DFT results

| formula | space group | case | functional | work function φ [eV] |
|---|---|---|---|---|
| Sc2Ni2Sn intermetallic | P4/mbm, no. 127 | (100) surface, spin polarisation off | r2SCAN | 3.3 |
| Heusler Co2VSi(110) slab | - | - | r2SCAN | 4.7 |